Formula, Symmetry, Method, ΔH_f [eV per atom]
MgPd2Ag, "Fm-3m, #225", PET-OMat-S (machine-learned potential), -0.45
Hg3MoN4, "Pmn2_1, #31", r²SCAN, 0.52
Cd3SeSTe, "C222_1, #20", r2SCAN+D4, -0.69
ZrTiPd2Si4, "P4mm, #99", r²SCAN, -0.58